4H-SiC (space group P63mc, hexagonal), H–As defect pair (H_{i}–As_{Si}), 4H polytype, charge 0, Cs symmetry, local vibrational mode: the highest of 3; r2SCAN meta-GGA; fraction of the mode's kinetic energy localized on the defect's H atom 0.95; angle of the mode eigenvector to the crystallographic c axis at the defect's hydrogen atom 52 degrees
α-quartz SiO2 (space group P3221), P on Si's site next to interstitial O, charge +1, C1 symmetry, local vibrational mode: the 2nd highest of 2, shared by the defect's P and O, in a phonon gap; r2SCAN meta-GGA; fraction of the mode's kinetic energy localized on the defect's O atom 0.34; modal KE fraction (O neighbor, 1.47 Å from defect O) 0.32; fraction of the mode's kinetic energy localized on the defect's P atom 0.20; angle of the mode eigenvector to the crystallographic c axis at the defect's oxygen atom 81 degrees